{"compound": "Cr4AgZnSe8", "space_group": "I-4m2, no. 119", "system": "Bi atom occupying a Se lattice site (next to 1 Ag and 3 Cr), 1 of 16 replaced", "method": "r2SCAN+rVV10", "density of states N(E) averaged over approximately E_F ± 0.4 eV [states/eV per atom]": 0.247, "spin polarization near the Fermi level [%]": 35.87, "net μ_spin per cell [μ_B]": 24.21, "largest on-site spin moment [μ_B]": 3.112}
{"compound": "CaMg6In4", "space_group": "P-6m2, no. 187", "system": "neutral In vacancy (6-fold site), 33-atom supercell", "method": "DFT-r2SCAN", "density of states N(E) averaged over approximately E_F ± 0.4 eV [states/eV per atom]": 0.342}
{"compound": "CV2", "space_group": "P-3m1, no. 164", "system": "F atom occupying a C lattice site, 1 of 9 replaced", "method": "SCAN+rVV10", "density of states N(E) averaged over approximately E_F ± 0.4 eV [states/eV per atom]": 0.617}
{"compound": "RuBr3", "space_group": "P63/mcm", "system": "neutral Br vacancy, 24-atom cell", "method": "BEEF-vdW", "density of states N(E) averaged over approximately E_F ± 0.4 eV [states/eV per atom]": 0.795}
{"compound": "WP2", "space_group": "Cmc21", "method": "HSEsol", "density of states N(E) averaged over approximately E_F ± 0.4 eV [states/eV per atom]": 0.121}
{"compound": "In3AlN3P", "space_group": "P3m1, no. 156", "system": "Ga atom occupying an In lattice site (next to 4 N), 1 of 12 replaced", "method": "DFT-r2SCAN", "density of states N(E) averaged over approximately E_F ± 0.4 eV [states/eV per atom]": 0.077}
{"compound": "TaPt", "space_group": "Pmma, no. 51", "system": "Zn atom occupying a Pt lattice site, 1 of 16 replaced", "method": "HSEsol", "density of states N(E) averaged over approximately E_F ± 0.4 eV [states/eV per atom]": 0.580}
{"compound": "MgCu4In", "space_group": "F-43m", "system": "Au substituting for Cu, 1 in 16", "method": "HSEsol", "density of states N(E) averaged over approximately E_F ± 0.4 eV [states/eV per atom]": 0.327}